DFT-PBEsol gives YSc₂InN₄ [Pmm2] a mean atomic volume of 12.3 A^3/atom.